Simulation summary

- CdNaCs2F6 (space group Fm-3m), +1.2% biaxial strain in the (001) plane: WC N(E) within ~0.2 eV of E_F 0.860 states/eV per atom
- LaMnAsO6 (space group P312): r2SCAN meta-GGA calculated energy band gap 2.31 eV
- B2NAs (space group P-4m2), +1.6% uniaxial strain along [001], other dimensions held: r²SCAN+rVV10 strain energy 3.350 meV/atom, σ (uniaxial, tension positive) 7.289 GPa
- GaInAsSb (space group P21/m), on the lattice of InGaPSb: optB86b-vdW N(E) within ~0.2 eV of E_F 0.382 states/eV per atom